Calculated properties

1. AuSbAs (P3m1): HSE06 electronic DOS in a window of about ±0.2 eV centered on the Fermi energy 0.364 states/eV per atom
2. AgAu (Pmma), on the lattice of PdAu: PBEsol lowest zone-center optical phonon frequency (negative if imaginary) 63.92 cm^-1
3. ScInN2 (R3m), -0.5% biaxial strain in the (0001) plane: PBEsol (remark: without LO-TO splitting) ω$_{max}$(Γ) 590 cm^-1
4. CoIr$_{7}$ (Fm$\bar{3}$m): PET-OMat-S (machine-learned potential) longitudinal sound velocity v$_{l}$ (polycrystalline) 5.153 km/s, polycrystalline shear wave velocity 3.042 km/s, Debye temperature Θ$_{D}$ from the average sound velocity 414.9 K
5. CaPdH$_{4}$ (Immm): TPSS average volume per atom 10.6 Å³/atom
6. MnGa (Cmcm), +2.4% shear deformation between [100] and [010]: PBEsol total magnetic moment per atom 1.23 μB per atom
7. SrSnS$_{2}$ (Cm): PBEsol (remark: doubtful: the gap is so narrow that the bands may be inverted) hole eff. mass (directional harmonic avg.) 0.106 m0
8. D022 TaAl$_{3}$, +1% isotropic strain within the (001) plane: BEEF-vdW (remark: without LO-TO splitting) ω$_{max}$(Γ) 338 cm^-1
9. Nb$_{2}$TaTiSi$_{2}$ (Immm): HSE03 (remark: doubtful: the cell and its end members may not have kept one structure) ΔE$_{mix}$ vs. I4/mmm NbTiSi and I4/mmm NbTaSi -13.90 meV atom⁻¹
10. In$_{2}$Al$_{4}$P$_{5}$As (P3m1): PBEsol formation energy per atom -0.41 eV per atom
11. TaPt$_{2}$S$_{3}$Se$_{3}$ (P3m1): optB86b-vdW theoretical band gap 0.00 eV
12. Nb3In (Cmmm): rev-vdW-DF2 (remark: doubtful: it includes the strain energy of another functional's geometry) ΔE relative to P4/mmm 69.17 meV atom⁻¹